Simulation summary

Ba3Sb2O (space group Pbam, #55) / r2SCAN+rVV10 / energy offset between the first and second valence bands 0.00 eV
NiMn2Te6 (space group P-31m, #162) / HSE06 / calculated energy gap 0.0 eV
Au8Zn2Sb (space group C2/m, #12) / r²SCAN / plasma energy 5.60 eV / root-mean-square Fermi velocity 9.05 ×10⁵ m/s / ρ_0λ product 14.9 ×10⁻¹⁶ Ω m² / lowest Drude plasma frequency 5.53 eV / maximum plasma frequency 5.69 eV / best-axis ρλ 14.6 ×10⁻¹⁶ Ω m²
NaBa4U3O12 (space group Im-3m, #229) / r2SCAN+U / Bader partial charge averaged over Na sites 0.88 e / Bader partial charge averaged over Ba sites 1.62 e / Bader partial charge averaged over U sites 2.74 e / Bader partial charge averaged over O sites -1.30 e
Li4TcH5 (space group I4/m, #87) / r²SCAN / pressure coefficient of the band gap dE_g/dP 6.2 meV/GPa / calculated bandgap volume deformation potential α_V -0.31 eV / calculated V(∂E_g^dir/∂V) -1.52 eV / bulk modulus (K) 50.9 GPa
C20H20Cl2MnN4O2 (space group P-1, #2) / r2SCAN+rVV10 / nitrogen 2p occupation number per atom 3.3 / normalized first moment of the occupied N 2p projected density of states about the VBM -5.15 eV / hydrogen 1s occupation number per atom 0.6 / normalized first moment of the occupied H 1s projected density of states about the VBM -7.24 eV / manganese 3d occupation number per atom 5.2 / normalized first moment of the occupied Mn 3d projected density of states about the VBM -1.96 eV
AuVTe4 (space group P2/m, #10) / r2SCAN+rVV10 / absolute value of the spin moment μ_S at the V site (SOC included) 2.06 μ_B
Ca2WN3 (space group P-1, #2) / r²SCAN / cohesion energy calculated with SO coupling 5.46 eV per atom
Nb4SnB3 (space group P63/mmc, #194) / r²SCAN / bulk elastic modulus 194 GPa
A-site-ordered perovskite strontium copper titanate / r²SCAN / elastic constant C11 417 GPa / elastic constant C12 129 GPa / elastic constant C44 112 GPa
Sc4Ag3In (space group R-3m, #166) / r²SCAN / scandium 3d occupation number per atom 1.8 / occupied Sc 3d band centre relative to E_F -1.72 eV / silver 4d occupation number per atom 9.7 / occupied Ag 4d band centre relative to E_F -5.30 eV / indium 5s occupation number per atom 1.3 / occupied In 5s band centre relative to E_F -6.02 eV
RbLiU2S5 (space group I4/mcm, #140) / r²SCAN / in-plane electron effective mass m*_ab 6.7 m0 / electron effective mass along c 40 m0
calcium metatantalate (CaTa2O6) (space group P-31m, #162) / r2SCAN + SOC / bandgap (r2SCAN, SOC included) 4.73 eV; vs observed: CaTa2O6 (phase not stated): band gap 4.0 eV
Pd4Au3In (space group I4/mmm, #139) / r²SCAN / bulk elastic modulus 160 GPa
YCrPt6 (space group P4/mmm, #123) / r²SCAN / absolute value of the spin moment μ_S at the Cr site (SOC included) 3.22 μ_B
Mg2In5Ga2 (space group P-1, #2) / r²SCAN / In-5s N(E_F) per eV per In atom 0.12 / In-5p N(E_F) per eV per In atom 0.34 / Ga-4s N(E_F) per eV per Ga atom 0.081 / Ga-4p N(E_F) per eV per Ga atom 0.40
CaZn17Al (space group R3m, #160) / r²SCAN / unsigned quadrupole coupling constant (QCC) of Al 2.18 MHz / highest NQR transition frequency for Al 0.653 MHz
Cs3DyF6 (space group C2/m, #12) / r²SCAN / energy offset between the first and second valence bands 0.00 eV
RaMn(SO4)2 (space group C2/m, #12) / r2SCAN+U / electron density-of-states effective mass 0.52 m0 / N_c at 300 K 9.4e+18 cm⁻³ / ΔE to next CB (same spin) 0.63 eV / effective hole mass 6.9 m0 / m_h* (DOS) 7.9 m0 / effective DOS N_v (T = 300 K) 5.6e+20 cm⁻³
MnPd3Au2 (space group Cmmm) / r²SCAN / optical reflectivity R at 450 nm 54 % / optical reflectivity R at 550 nm 57 % / optical reflectivity R at 633 nm 57 % / optical reflectivity R at 650 nm 57 %
HgZnO2 (space group Pna21, #33) / r²SCAN / CBM effective mass 0.31 m0
NiPd6Ag (space group P4/mmm, #123) / r²SCAN / Ni–Pd nearest-neighbor distance 2.68 Å / closest Pd–Pd contact distance 2.68 Å / Pd–Ag nearest-neighbor distance 2.77 Å
PbMn(SeO4)2 (space group R32, #155) / r2SCAN+U / m_h (∥ ab) 4.0 m0 / effective hole mass along the crystallographic c axis 7.2 m0
Rb2Np(PO4)2 (space group P-3) / r2SCAN+U / atomic volume 18 Å³/atom
C2H4LiN5O6 (space group C2/c, #15) / HSE06 / calculated smallest valence-to-conduction band separation at the same k-point 4.14 eV / calculated band gap including spin-orbit coupling 4.08 eV
Ca5AuIn4 (space group P4/mmm) / r²SCAN / optical reflectivity R at 450 nm 55 % / optical reflectivity R at 550 nm 57 % / optical reflectivity R at 633 nm 66 % / optical reflectivity R at 650 nm 67 %
Ca5Al2Ge2N8 (space group Pbcn, #60) / HSE06 / calculated smallest valence-to-conduction band separation at the same k-point 3.57 eV / calculated band gap including spin-orbit coupling 3.57 eV
Tb5Ni2In4 (space group Pbam, #55) / r²SCAN / atomic volume 23 Å³/atom
Pt(NH3)2(OH)Cl·H2O (space group P21/c, #14) / r2SCAN+rVV10 / oxygen 2p occupation number per atom 5.0 / normalized first moment of the occupied O 2p projected density of states about the VBM -4.34 eV / chlorine 3p occupation number per atom 5.5 / normalized first moment of the occupied Cl 3p projected density of states about the VBM -2.76 eV
MoZn2 (space group Fd-3m, #227) / r²SCAN / molybdenum 4d occupation number per atom 5.7 / occupied Mo 4d band centre relative to E_F -2.18 eV / zinc 3d occupation number per atom 9.9 / occupied Zn 3d band centre relative to E_F -7.75 eV
CsNa2CuO2 (space group I4/mmm, #139) / r2SCAN + SOC / valence-band spin-splitting energy 0.00 meV / VB spin-splitting coefficient α 0.00 eV Å / conduction band spin-splitting energy 0.00 meV / spin-splitting parameter α of the conduction band 0.00 eV Å
K2Li(SCN)3 (space group Pna21, #33) / r2SCAN shifted to the HSE06 gap / refractive index n_a at 589 nm 1.82 / n (E ∥ b, λ = 589 nm) 1.77 / refractive index n_c at 589 nm 1.79